Calculated properties

Calculations on the dissociation step c-CH(O)CHCHCHCH(ad) → c-C5H5(ad) + O(ad) on rhodium (100) with r²SCAN+rVV10//rev-vdW-DF2 (remark: the same calculation in rev-vdW-DF2 missed its lab check) yield an activation energy from the adsorbed reactant of 0.78 eV. Calculations on the reaction (CH3)2NNH2* → CH3N(CH2)NH2* + H* on Ru(0001) precovered with 11.8 F per nm² (1.02 nm² cell) with RPBE//rev-vdW-DF2 (remark: the barrier may be too high, as the path starts above the reactants' lowest state) yield an activation energy from the adsorbed reactant of 1.72 eV and a change in transition-state energy from the clean surface, with both energies relative to the gas of 0.49 eV. Calculations on the reaction Ru(EtCp)2* → Ru(EtCp)* + (EtCp)* on Al-terminated RuAl(100) precovered with 14.9 Al per nm² (surface cell area 1.61 nm²) with r²SCAN+rVV10//rev-vdW-DF2 (remark: the same calculation in rev-vdW-DF2 missed its lab check on clean surfaces' barriers; the barrier may be too high, as the path starts above the reactants' lowest state; the layer is metastable; the path may rise further; only an estimate, as no saddle converged) yield an activation energy from the adsorbed reactant of 2.61 eV and an apparent activation barrier, referenced to the gas-phase reactant of 1.66 eV. Calculations on the reaction CH3CH2OH* → CH3CHOH* + H* on Mo(110) precovered with 2.9 (CH3)3CN per nm² (1.75 nm² cell) with optB88-vdW//rev-vdW-DF2 (remark: the same calculation in rev-vdW-DF2 missed its lab check on clean surfaces' barriers) yield an activation energy from the adsorbed reactant of 0.83 eV and a reverse barrier height, Eb,rev, from products at infinite separation on the surface of 1.19 eV.